First-principles data

Q: What does PBEsol on HSE06 geometries give for Be on C's site next to interstitial H in C [Fd-3m] (charge 0, spin 1/2, about Cs symmetry, nucleus: C with 4 C at 1.53 to 1.56 Å, 2.41 Å from the atom with the most spin) (remark: probably depends on the cell's size)?
A: The isotropic ¹³C hyperfine coupling constant is 9.06 MHz, the dipolar part of the ¹³C hyperfine interaction, (A∥ − A_iso)/2 is 3.90 MHz and the Voronoi atomic spin population ρ is 0.027 electrons.

Q: What does TASK give for a germanium vacancy close to the interface between SiO₂ and Si₀.₅Ge₀.₅(001) strained to the Si lattice constant (4.9 Å from interface 1 on the Si₀.₅Ge₀.₅ side, at a site with 2 Ge and 2 Si nearest neighbours) (remark: one site in one model; the same calculation in HSE06 missed its lab check)?
A: The effective electron correlation energy, U_eff, of the defect in charge state 0 is 0.54 eV.

Q: What does HSE06 on r2SCAN geometries give for BP (F-43m) with 6.25% of the B atoms replaced by Ge (2.7×10²¹ cm⁻³) (periodically repeated neutral dopants, lattice constants fixed at the undoped r2SCAN values, no SOC) (remark: this method missed its lab check)?
A: The calculated energy gap change of the dopant-free host with an equal number of excess electrons in a homogeneous neutralizing background is -0.070 eV, the optical mass m_opt with the donors replaced by host atoms and jellium at the same free-electron count is 0.426 m_e and the unscreened ħω_p (undoped host, same electron count, jellium background) is 2.95 eV.

Task: estimate the rev-vdW-DF2 result for the band of the antisymmetric N-H stretch of hydrogen-bonded NH2 bonded to Si (one mode per cell) at the reacting site after the step N-H* + HfCl4 → N-HfCl3* + HCl on β-Si₃N₄(101̄0) covered with NH₂ (4.5 nm⁻²) and NH (4.5 nm⁻²) (cell area 1.3 nm²) (remark: such values missed their lab check in r2SCAN+rVV10; the product may have lower forms).
Answer: harm. freq. 3426 cm^-1

Q: What does PBEsol on HSE06 geometries give for a strontium dopant on a hafnium site complexed with an oxygen vacancy in ZrHfO₄ [Pc] (polar orthorhombic phase, Hf and Zr in alternate (001) planes, charge -1, spin 1/2, on the O site with 2 Hf and 1 Zr at a mean 2.11 Å, about C1 symmetry, nucleus: O with 2 Hf at 2.12 to 2.24 Å and 2 Zr at 2.15 to 2.21 Å, 2.21 Å from the atom with the most spin)?
A: The isotropic hyperfine parameter a for ¹⁷O is -11.5 MHz, the A_dip(¹⁷O) (A∥ = A_iso + 2A_dip) is -1.51 MHz, the eQV_zz/h at the ¹⁷O nucleus is -1.22 MHz and the Voronoi atomic spin population ρ is 0.013 electrons.

Q: What does HSE06 hybrid DFT give for a zinc dopant on a silicon site in orthorhombic Si₂CN₄ [Aea2] (remark: this charge state isn't settled)?
A: The nearest-neighbour distance dNN of Zn (neighbour: N), charge +4 is 1.83 angstrom, the magnitude of the Zn displacement from its lattice site for defect charge +4 is 1.72 angstrom, the nearest-neighbour distance dNN of Zn (neighbour: N), charge +3 is 1.85 angstrom, the magnitude of the Zn displacement from its lattice site for defect charge +3 is 1.69 angstrom, the nearest-neighbour distance dNN of Zn (neighbour: N), charge +2 is 1.84 angstrom and the magnitude of the Zn displacement from its lattice site for defect charge +2 is 1.57 angstrom.

Q: What does PBE0-D3(BJ) give for gaseous [Zr(vinyl)4]2?
A: The molecular dipole moment is 2.47 D.

Q: What does r2SCAN meta-GGA give for O-deficient, Al-doped monoclinic ZrO₂ (P21/c), 12.5% of cation sites holding Al and 3.12% of O sites empty for charge neutrality (Zr₂₈Al₄O₆₂ SQS supercell, one configuration, matched to the polar phase's (001) plane at -2% biaxial strain, own lowest-energy orientation) (remark: not checked against measurements)?
A: The calculated energy gap (counting any defect levels) is 4.1 eV.

Q: What does r2SCAN meta-GGA give for interstitial B at the metastable form of the coincidence interface of C54 TiSi2(001) with N-terminated TiN(111) (one solute atom per 1.38 nm², matched at 7:19 surface cells, rotated by 4.2°, TiN strained by -3.1% and -3.6%, with a the shortest axis and c the longest) (remark: not checked against measurements; an idealized interface, with no sites tried inside the TiN; the clean interface may be only metastable; the fracture surfaces are metastable; may depend strongly on the coverage; the host has moments that may be an artifact; the conductor would break within itself first)?
A: The EFS^seg, bulk TiSi₂ interstitial site to TiSi₂ fracture surface (negative if bound) is -1.45 eV.

Q: What does r2SCAN-D4/SMD//B3LYP-D4 give for Si–C bond cleavage in the SiC or SiCO cluster model Si(OH)F₂-CH₂SiH₃ by H₃PO₄ in aqueous solution (with 3 extra explicit water molecules and 1 M etchant, via an associative route) (remark: this method missed its lab check)?
A: The ΔGRC relative to isolated reactants (T = 25 °C) is 10.4 kJ mol⁻¹, the free energy of the Si–O bond-forming transition state TS1 relative to the isolated reactants at 25 °C is 36.1 kJ mol⁻¹, the G_rel of the intermediate (adduct, 25 °C, separated reactants as reference) is 28.4 kJ mol⁻¹, the ΔG(TS2) vs. separated reactants (Si–C scission, 2 H transfers, 25 °C) is 145.2 kJ mol⁻¹ and the G_rel of the product complex (25 °C, reference: infinitely separated reactants) is -60.2 kJ mol⁻¹.

Task: estimate the r2SCAN meta-GGA result for substitutional gold complexed with the vanadium interstitial in Si (spin-polarized, total moment 2 μB at charge state 0 and 3 μB at charge state -1) (remark: such values missed their lab check).
Answer: luminescence band width at 0 K for capture of a hole by the defect with charge -1 0.10 eV

Task: estimate the LC-ωPBE-D3(BJ)/SMD//B3LYP-D4 result for OH⁻-mediated Si–Si scission of SiF₃-Si(SiH₃)₂GeH₃ (a cluster representing SiGe) in aqueous medium (with 3 extra explicit water molecules and 1 M etchant, via an associative route) (remark: this method missed its lab check).
Answer: Gibbs free energy of activation ΔG‡ at 25 °C for the greatest climb from the reactants or any previously reached minimum 69.4 kJ mol⁻¹ and log10 of the pseudo-first-order Eyring rate constant per bond in s⁻¹ at 25 °C and 1 mol/L etchant 0.6